| compound | system | method | remark | 298 K enthalpy referenced to the isolated reactants [kJ/mol] |
|---|---|---|---|---|
| intermediate of the gas-phase ligand exchange TaCp(CO)4 + AlCl3 → TaCl(CO)4 + AlCpCl2 | singlet state, old and new bonds both present | r²SCAN-D4//ωB97X-D3(BJ) | not checked against measurements | 6.1 |
| IrCl3···H2O2 precursor complex on the gas-phase protolysis pathway to Ir(OOH)Cl2 + HCl | triplet state | r²SCAN-D4//ωB97X-D3(BJ) | not checked against measurements; strong spin-orbit coupling is left out | -104.8 |
| pre-reaction complex of the gas-phase ligand exchange Mo(CH2CHCH2)4 + AlH3 → MoH(CH2CHCH2)3 + AlH2(CH2CHCH2) | multiplicity = 1 | r²SCAN-D4//ωB97X-D3(BJ) | not checked against measurements | -43.2 |
| exit-channel complex of the gas-phase MoBr4 + SiCl3 → MoBr3 + SiBrCl3 abstraction | spin quartet | PW6B95-D3(BJ)//ωB97X-D3(BJ) | not checked against measurements | -111.4 |
| the reactant complex of the gas-phase ligand exchange NiH(tmeda)Cl + AlH3 → NiH2(tmeda) + AlH2Cl | triplet; tmeda: tetramethylethylenediamine | PW6B95-D3(BJ)//ωB97X-D3(BJ) | not checked against measurements; a ground state's spin is unsure | -159.3 |
| intermediate of the gas-phase oxidative addition Rh(EtCp) + GeH4 → RhH(EtCp)(GeH3) | 2S + 1 = 3, old and new bonds coexisting | r²SCAN-D4//ωB97X-D3(BJ) | not checked against measurements | -149.7 |
| AlH(CH3)2···PH3 precursor complex on the gas-phase protolysis pathway to Al(CH3)2(PH2) + H2 | multiplicity = 1 | PW6B95-D3(BJ)//ωB97X-D3(BJ) | not checked against measurements | -47.2 |
| the reactant complex of the gas-phase ligand exchange WH(O)F3 + BH3 → WH2(O)F2 + BH2F | singlet | PBE0-D3(BJ)//ωB97X-D3(BJ) | not checked against measurements | -115.2 |
| gas-phase adduct of Pt(CH3)2 with H2S preceding oxidative addition to form PtH(CH3)2(SH) | multiplicity = 1 | PW6B95-D3(BJ)//ωB97X-D3(BJ) | not checked against measurements | -73.2 |
| the reactant complex of the gas-phase protolysis Rh(NH2)F5 + NH3 → Rh(NH2)2F4 + HF | doublet | ωB97M-V//ωB97X-D3(BJ) | not checked against measurements; spin-contaminated | -130.5 |
| product complex of the gas-phase protolysis Ru(acac)3 + HI → Ru(acac)2I + Hacac | doublet; Hacac: acetylacetone (enol), acac: acetylacetonate | PW6B95-D3(BJ)//ωB97X-D3(BJ) | not checked against measurements | -56.1 |
| reactant complex of the gas-phase reaction CoCp2 + Si(OH)3(Si(OH)3) → Co(Si(OH)3)Cp + Si(OH)3(cyclo[CHCHCHCHCH]) | doublet; second reactant: a molecular model of an oxygen vacancy, which is an Si-Si bond; surface modeled: silica | r²SCAN-D4//ωB97X-D3(BJ) | not checked against measurements | -28.7 |
| product complex of the gas-phase protolysis TaH2Cp2I + HI → TaHCp2I2 + H2 | multiplicity = 1 | PW6B95-D3(BJ)//ωB97X-D3(BJ) | not checked against measurements | -84.4 |
| reactant complex of the gas-phase reaction Hf(CH3O)(MeCp)2(CH3) + B(OH)(OSiH3)2 → Hf(OB(OSiH3)2)(CH3O)(MeCp)2 + CH4 | singlet; second reactant: a molecular model of boron's hydroxyl; surface modeled: silica | ωB97M-V//ωB97X-D3(BJ) | not checked against measurements | -74.5 |
| product complex of the gas-phase ligand exchange Ru(acac)2(CO)2 + AlCl3 → Ru(acac)Cl(CO)2 + Al(acac)Cl2 | singlet; acac: acetylacetonate | r²SCAN-D4//ωB97X-D3(BJ) | not checked against measurements | -182.4 |
| the product complex of the gas-phase ligand exchange HfH3F + SiH4 → HfH4 + SiH3F | singlet | r²SCAN-D4//ωB97X-D3(BJ) | not checked against measurements | 69.0 |